According to r²SCAN, Zn₂VO₃(PO₄) (space group Cm) (remark: signs depend on the cell's orientation) has a piezoelectric strain coefficient (d11) of 39.9 pC/N, a piezoelectric strain coefficient (d12) of -8.8 pC/N, a piezoelectric strain coefficient (d13) of -12.6 pC/N, a piezoelectric strain coefficient (d15) of -44.5 pC/N, a piezoelectric strain coefficient (d24) of 9.8 pC/N and a piezoelectric strain coefficient (d26) of 30.6 pC/N. At the r²SCAN level, Mg₃WN₄ (space group Pmn2₁) (remark: signs depend on the cell's orientation) shows a piezoelectric strain coefficient (d15) of 2.5 pC/N, a piezoelectric strain coefficient (d24) of 3.8 pC/N, a piezoelectric strain coefficient (d31) of 5.7 pC/N, a piezoelectric strain coefficient (d32) of 5.2 pC/N and a piezoelectric strain coefficient (d33) of -14.3 pC/N.